Computed values

aluminum in Fm-3m, cleavage fracture on a (111) plane decorated with Mo_Al substitutional defects, 3.63 Mo atoms/nm² (1 per 4 primitive surface cells), charge-neutral supercell, cleaved between atomic layers 2.30 Å apart; r²SCAN; rigid-body separation energy E_sep at a crack opening of 2.2 Å: 2.042 J m-2; decohesion energy for complete rigid separation: 2.270 J m-2
copper in Fm-3m, cleavage fracture on a (111) plane decorated with La_Cu substitutional defects, 4.52 La atoms/nm² (1 per 4 primitive surface cells), charge-neutral supercell, cleaved between atomic layers 2.06 Å apart; r²SCAN (remark: the guests by themselves already part the crystal); rigid-body separation energy E_sep at a crack opening of 2.2 Å: 1.207 J m-2; decohesion energy for complete rigid separation: 1.696 J m-2
Co in P63/mmc, cleavage through a sheet of Cd on Co sites in the (0001) plane, 4.78 Cd per nm² or 1 per 4 primitive cells of the plane, neutral cell, cut between atomic planes 1.98 Å apart; GGA-PBEsol; rigid-body separation energy E_sep at a crack opening of 0.25 Å: 0.368 J m-2; rigid-body separation energy E_sep at a crack opening of 0.45 Å: 0.934 J m-2; rigid-body separation energy E_sep at a crack opening of 0.53 Å: 1.179 J m-2; rigid-body separation energy E_sep at a crack opening of 0.65 Å: 1.547 J m-2; rigid-body separation energy E_sep at a crack opening of 0.9 Å: 2.244 J m-2; rigid-body separation energy E_sep at a crack opening of 1.4 Å: 3.248 J m-2